Calculations on Hf1 N4 Ti3 (C2/m, monoclinic) ((100) in-plane biaxial strain of -1.2%) with DFT (PBE) yield a density of states within about 0.4 eV of the Fermi level of 0.403 states/eV per atom, an energy relative to the unstrained cell of 4.911 meV/atom and a mean in-plane stress, positive in tension of -6.496 GPa. Calculations on orthorhombic platinum silicide with TPSS yield a density of states within about 0.2 eV of the Fermi level of 0.243 states/eV per atom. Calculations on InGa3Sb4 (R3m) with PBE0+D3(BJ) yield a calculated smallest direct gap of 0.632 eV. Experimentally, Ga0.75In0.25Sb (alloy, F-43m) has a band gap of 0.5 eV (polycrystal, 300 K, electrical and optical). Calculations on N5 Sc3 Y2 (I4/mmm, tetragonal) with r2SCAN meta-GGA yield a hole mass (harmonic mean over directions) of 0.361 m_e. With MACE-MPA-0 (machine-learned potential), we obtain for gallium antimonide (GaSb) (uniaxial strain ∥ [110]: +3%) an energy relative to the unstrained cell of 5.385 meV/atom and a uniaxial stress, positive in tension of 1.906 GPa. Calculations on N8 Pb1 Si5 (R-3m, rhombohedral) with MACE-MPA-0 (machine-learned potential) yield an elastic constant C44 of 143.3 GPa. Calculations on Ag1 Bi1 Nb2 O7 (I-4m2, tetragonal) (at 2.5 GPa) with HSE06+D3(BJ)-ATM yield a calculated smallest direct gap of 2.365 eV. Calculations on Ge4 S1 Se3 (Pm, monoclinic) (uniaxial strain ∥ [100]: +1%) with r²SCAN+rVV10 yield an energy relative to the unstrained cell of 0.120 meV/atom and a uniaxial stress, positive in tension of 0.229 GPa. With GW (G0W0@PBE), we obtain for w-BN (P63mc) (+1.5% biaxial strain in the (0001) plane, other dimensions held) a calculated band gap of 6.86 eV. Experiment gives unstrained BN (hexagonal, P63/mmc) a band gap of 5.96 eV (indirect). With PBE+D3(BJ), we obtain for 2H-tungsten diselenide ((0001) in-plane biaxial strain of +1%) a lowest optical phonon at the zone centre (negative if imaginary) of 25.39 cm⁻¹ and a mean electronic relative permittivity of 13.16. Calculations on TaWN2 (P3m1) with DFT (PBE) (remark: doubtful: it includes the strain energy of another functional's geometry) yield a formation energy of -0.34 eV/atom. Calculations on Ge3 Si1 (R3m, rhombohedral) with DFT (PBE) yield a lowest optical phonon at the zone centre (negative if imaginary) of 68.06 cm⁻¹. Calculations on Nb1 O4 W1 (Cmmm, orthorhombic) (uniaxial strain ∥ [100]: +0.75%) with PET-OMAD-S (machine-learned potential) yield an energy relative to the unstrained cell of 1.232 meV/atom and a uniaxial stress, positive in tension of 4.581 GPa. With DFT (PBE), we obtain for Ag1 Sb3 Ta2 (P-4m2, tetragonal) a volume of 21.2 Å³/atom. With DFT (PBE), we obtain for HfO2 (P42/nmc) a lowest optical phonon at the zone centre (negative if imaginary) of 16.40 cm⁻¹. Calculations on InGa2N3 (I-4m2) (+2% uniaxial strain along [001]) with GFN1-xTB (tight binding) (remark: without LO-TO splitting) yield a highest zone-center phonon frequency of 469 cm-1.